## Al1 As1 Ga1 Sb1 (R3m, no. 160)
DFT (PBE) results
E_form: -0.27 eV per atom

## Pd1 Pt1 Si1 (F-43m, no. 216), (001) plane strained biaxially by +1.5%
DFT (PBEsol) results
density of electronic states g(E) within roughly 0.2 eV on either side of the Fermi level: 0.410 states/eV per atom
mean carrier speed at the Fermi energy: 7.149 10⁵ m/s
average in-plane stress (tensile positive): 2.880 GPa